[LAK on r2SCAN geometries] low-density amorphous structure of InGaZnO4 at 5.24 grams per cubic centimetre, O vacancy holding one H (charge 0; as H on metal; the missing O was bonded to 2 Ga and 2 Zn; nearest metals Ga at 1.7 Å, Zn at 2.5 Å, Ga at 2.9 Å, In at 3.3 Å and Zn at 3.5 Å) (remark: not checked against measurements; a learned potential made the glass; this form is never the stable one in HSE06): overall ESR hyperfine broadening from In, Ga and H nuclei (standard deviation σ) = 606.7 mT, standard deviation of the complete electron paramagnetic resonance line shape from hyperfine coupling to all indium, gallium and hydrogen nuclei but the single largest contributor = 7.7 mT, fractional spin participation ratio in a supercell of approximately 170 atoms = 0.027